Calculations on the product complex of the gas-phase protolysis Ta((CH3)3CN)(N(CH3)2)3 + (CH3)2NNH2 → Ta(CH3N(CH3)NH)((CH3)3CN)(N(CH3)2)2 + HN(CH3)2 (singlet state) with PW6B95-D3(BJ)//ωB97X-D3(BJ) (remark: not checked against measurements) yield an enthalpy minus the summed enthalpies of the isolated reactants, all at 298 K of -64.4 kJ mol⁻¹.

With ωB97M-V//ωB97X-D3(BJ), we obtain for the product complex of the gas-phase protolysis RuOF4 + HN(CH3)2 → RuO(N(CH3)2)F3 + HF (singlet state) (remark: not checked against measurements) an enthalpy minus the summed enthalpies of the isolated reactants, all at 298 K of -132.8 kJ mol⁻¹.